Simulation summary

AuRbS3Th (space group Cmcm) / r2SCAN+rVV10 / formation energy per atom: -1.58 eV per atom
H3O3P (space group Pna21) / r2SCAN+rVV10 / formation energy per atom: -1.41 eV per atom; vs lab value: formation enthalpy = -964.4 kJ/mol, or -1.428 eV/atom (298 K)
Na2MgS2 (space group Ibam) / r2SCAN / formation energy per atom: -1.42 eV per atom
ZrNbAl6 (space group P4/mmm) / r2SCAN / formation energy per atom: -0.48 eV per atom
Bi2Nb (space group C2/m) / r2SCAN+rVV10 / formation energy per atom: 0.00 eV per atom
AuMoTa2 (space group P4/mmm) / r2SCAN / formation energy per atom: -0.11 eV per atom
Pd6RhTa2 (space group C2/m) / r2SCAN / formation energy per atom: -0.42 eV per atom
Cl8K5Ti (space group Cmmm) / r2SCAN+U+rVV10 / formation energy per atom: -2.13 eV per atom
AuBi3S5 (space group C2/m) / r2SCAN+rVV10 / formation energy per atom: -0.34 eV per atom
YFe3 (space group P63/mmc) / r2SCAN / formation energy per atom: 0.01 eV per atom
Mo2O8PbSr (space group I-4m2) / r2SCAN / formation energy per atom: -2.33 eV per atom
PdZr3 (space group Cmcm) / r2SCAN / formation energy per atom: -0.34 eV per atom